DFT results

short-circuited Al(110)/Pca2_1-ZrO2(001)/Al(110) heterostructure, 8 cation planes thick, fcc Al strained to fit the film, abrupt single-domain model, polarization counted from cubic fluorite, polarized from bottom to top, with one O moved from the film's outermost layer into the electrode at the top interface, one per 80 Å², neutral cell, planes counted from the interface that the polarization points away from | r2SCAN+rVV10 (remark: not checked against measurements; the electrode is strained by up to 6.5%; an electrode reconstructed) | plane-resolved DOS at E = EF in cation plane no. 1 0.11 per eV per cation | plane-resolved DOS at E = EF in cation plane no. 2 0.0074 per eV per cation | plane-resolved DOS at E = EF in cation plane no. 3 0.00082 per eV per cation | plane-resolved DOS at E = EF in cation plane no. 4 0.00012 per eV per cation | plane-resolved DOS at E = EF in cation plane no. 5 0.00021 per eV per cation | plane-resolved DOS at E = EF in cation plane no. 6 0.0025 per eV per cation